compound & symmetry & theory & electronic DOS in a window of about ±0.2 eV centered on the Fermi energy [states/eV per atom] & mean Fermi speed [10⁵ m/s] \\
\hline
PdRh2 & I4/mmm & r²SCAN & 1.726 & 3.407 \\